Formula  System  Theory  Remark  E_seg at the most favorable segregation site, relative to a substitutional site in bulk Si (negative if bound) [eV]
Cu substituting for Si at the Σ19 (331)[1-10] symmetric tilt grain boundary in diamond-cubic Si  charge 0, one solute atom per 0.97 nm²  r2SCAN  not checked against measurements  -0.43